Calculated properties

Crystal; Space group; Method; Bulk modulus K [GPa]
La2MgNi3Ga4; P-4m2, no. 115; DFT-r2SCAN; 90